- Mo(110) with no preadsorbed species, band of the in-plane vibration of H bonded to three Mo (mixed with the up-and-down vibration of H bonded to three Mo; the higher in wavenumber of 2 such; one mode per cell) at the reacting site after the step N2H4 → NHNH2* + H* (N2H4 dissociates at a bond to H), cell covering 1.1 square nanometres: r2SCAN+rVV10 (remark: such values missed their lab check in r2SCAN+rVV10; the product may have lower forms) harmonic wavenumber 833 cm-1, harmonic wavenumber with D in place of H 593 cm-1